Simulation summary

compound, space group, method, softest optical mode frequency at q = 0 (negative if unstable) [cm-1]
NbVTa2, Fm-3m, hybrid DFT (HSE06), 115.0